HfZrSnS₆ in P3m1, no. 156, La substitutional on Zr (La_Zr), 1 out of 4 | MACE-MPA-0+D3(BJ) (machine-learned potential) | substitution energy 0.94 eV
NbAsO₅ (niobium oxide arsenate) in P4/nmm, no. 129, Ge substitutional on As (Ge_As), 1 out of 4 | LDA (remark: doubtful: it includes the strain energy of another functional's geometry) | substitution energy 0.11 eV
CrO₃ (chromium(VI) oxide) in Ama2, no. 40, Cl substitutional on O (Cl_O) (site 2 of 3), 1 out of 24 | r2SCAN (remark: doubtful: it includes the strain energy of another functional's geometry) | substitution energy 0.40 eV
MgZn4Te5 in Cm, Br substituting for Te (site 5 of 5), 1 in 15 | SevenNet-0 (machine-learned potential) | substitution energy -0.42 eV
Pb₂SSe in R3̄m, no. 166, P substitutional on S (P_S), 1 out of 7 | PBE | substitution energy 1.86 eV
WMo₃S₆Se₂ in Cm, no. 8, Ta substitutional on Mo (Ta_Mo) (site 3 of 3), 1 out of 6 | r2SCAN+D3(BJ) | substitution energy -0.50 eV
InGa₃P₄ in R3m, no. 160, Hg substitutional on Ga (Hg_Ga) (site 3 of 3), +3% biaxial strain in the (0001) plane (cubic {111}), 1 in 12 substituted | PET-OMat-S (machine-learned potential) | substitution energy 1.56 eV
Pb₄S₃Se in P4/mmm, no. 123, P substitutional on S (P_S) (site 1 of 2), 1 out of 12 | LAK (remark: doubtful: it includes the strain energy of another functional's geometry) | substitution energy 2.46 eV
Mg₂Al₅ in I4/mmm, no. 139, Cd substitutional on Mg (Cd_Mg), 1 out of 10 | PBEsol | substitution energy 0.16 eV
InGa2AlO6 in R3, Cd substituting for Al, 1 in 4 | PBEsol+D3 (remark: doubtful: it includes the strain energy of another functional's geometry) | substitution energy 6.89 eV
Pd₃Ni₄Ge₄Si in Fmm2, no. 42, In substitutional on Pd (In_Pd) (site 1 of 2), 1 out of 6 | r2SCAN | substitution energy 1.29 eV
WMoSe2Te2 in P-6m2, Ta substituting for W, 1 in 4 | PBE (remark: doubtful: it includes the strain energy of another functional's geometry) | substitution energy -0.54 eV
Zr2CN in R-3m, O substituting for C, 1 in 7 | PBE (remark: doubtful: it includes the strain energy of another functional's geometry) | substitution energy -3.43 eV
Ga₅BP₆ in P3m1, no. 156, S substitutional on P (S_P) (site 3 of 6), 1 out of 18 | SevenNet-l3i5 (machine-learned potential) | substitution energy -0.31 eV
Zr₂AlN MAX phase, In substitutional on Al (In_Al), 1 out of 8 | PBE | substitution energy 0.15 eV
Mn₂IrGe in F4̄3m, no. 216, As substitutional on Ge (As_Ge), 1 out of 8 | r2SCAN (remark: doubtful: it includes the strain energy of another functional's geometry) | substitution energy 0.60 eV
W₄Se₅Te₃ in P3m1, no. 156, As substitutional on Te (As_Te) (site 2 of 3), 1 out of 9 | SevenNet-l3i5+D3(BJ) (machine-learned potential) | substitution energy -0.09 eV
GeSn₃O₈ in Immm, no. 71, N substitutional on O (N_O) (site 3 of 3), 1 out of 16 | SevenNet-l3i5 (machine-learned potential) | substitution energy 4.59 eV
Hf4C3N in Pm-3m, P substituting for C, 1 in 12 | PET-OMat-S (machine-learned potential) | substitution energy 1.20 eV
SnGe₄C in P3m1, no. 156, Ga substitutional on Sn (Ga_Sn), 1 out of 4 | PBE (remark: doubtful: it includes the strain energy of another functional's geometry) | substitution energy -0.69 eV
CaMgF4 in I41md, Al substituting for Ca, 1 in 4 | PBE | substitution energy 4.44 eV
HfTe₂ (hafnium ditelluride) in P3̄m1, no. 164, In substitutional on Hf (In_Hf), 1 out of 9 | r2SCAN+rVV10 (remark: doubtful: it includes the strain energy of another functional's geometry) | substitution energy 2.46 eV
In₂AlN₃ in P3m1, no. 156, Si substitutional on Al (Si_Al), 1 out of 4 | PBE (remark: doubtful: it includes the strain energy of another functional's geometry) | substitution energy 1.47 eV
InBTeF₄ in F4̄3m, no. 216, As substitutional on Te (As_Te), 1 out of 4 | PET-MAD-S 1.6 (machine-learned potential) | substitution energy 1.53 eV